| compound | system | method | remark | result |
|---|---|---|---|---|
| polar Pca2₁ phase of HfO₂ with 12.5 cat.% Al and 6.25 cat.% Mo | zero external stress, single Hf₂₆Al₄Mo₂O₆₄ SQS cell, lowest-lying free (unconstrained) switching path found, 32-f.u. cell | HSE06 on r2SCAN+rVV10 geometries | the saddle is unconfirmed | calculated Eg (at the transition state) 3.1 eV |
| bilayer of WSiGeN4 (N-Ge-N-W-N-Si-N from the bottom) on WSiGeN4 (N-Si-N-W-N-Ge-N from the bottom) in AbBcBbA BaAcAaB stacking | sites labeled bottom to top, uppercase for anions and lowercase for cations | rev-vdW-DF2 | not checked against measurements | calculated Eg 1.5 eV |
| FE o-phase ZrO₂ (Pca2_1) containing clusters of adjacent substitutional Al atoms (12.5% of cations) and compensating O vacancies (3.12% of O sites) | Zr₂₈Al₄O₆₂ simulation cell under stress-free conditions, homogeneous 180° switching through the Pbcm structure with oxygen crossing the metal-atom planes | HSE06 on r2SCAN+rVV10 geometries | - | calculated Eg (at the transition state) 5.0 eV |
| perovskite-type KNbO₃ | relaxed to zero stress, R3m symmetry | HSE06 on r2SCAN+rVV10 geometries | not checked against measurements | calculated Eg 3.6 eV |